DFT results

Within r²SCAN, TbAu2Al2 in P4/nmm is found to have an energy of formation of -0.79 eV per atom. Within HSEsol, magnesium hafnium technetium oxide (Mg<sub>16</sub>Hf<sub>7</sub>TcO<sub>32</sub>) in C2/m, #12 is found to have an energy of formation of -3.04 eV per atom.